Computed values

According to r2SCAN+rVV10, TiCl4-adsorbed fluorinated α-Al2O3(0001) slab with 5.1 terminal and 5.1 bridging F per nm² (associative (non-dissociative) adsorption at 0.73 nm⁻²) has a closest bonding distance of adsorbate Cl to surface Al of 2.22 angstrom, a closest bonding distance of adsorbate Ti to surface F of 2.03 angstrom and a largest change in Ti–Cl bond distance upon adsorption of 0.358 angstrom.